Computed values

We ran r2SCAN with semicore states on an O atom (bonded to 1 In, 1 Ga and 1 Zn at 1.84 to 2.01 Å) in amorphous InGaZnO4 (defect-free, melt-quenched sample 4) (remark: such values missed their lab check; a learned potential made the glass) and found that its quadrupole coupling C_Q of ¹⁷O is 4.89 MHz.
When the point defect Ga(Si) in alpha-quartz SiO2 [P3_221] (charge 0, spin 1/2, about C1 symmetry, nucleus: O with 1 Si at 1.69 Å and 1 Ga at 2.00 Å, with the most spin) is calculated with HSE06 (remark: HSE06, which gave the structure, may spread the hole too far), the net p spin on the atom (in its PAW sphere) is 0.680 electrons.